First-principles data

Task: estimate the r²SCAN-L result for Al2In3P3As2 [No. 160].
Answer: CBM effective mass 0.10 m0

Task: estimate the r2SCAN result for Al4InP4N [No. 160].
Answer: D_calc 3.094 g/cm^3, average nearest-neighbor distance 2.250 Å, lattice parameter a 3.788 Å, lattice constant c 46.73 Å and avg. NN distance at the N site (4 neighbors) 2.151 Å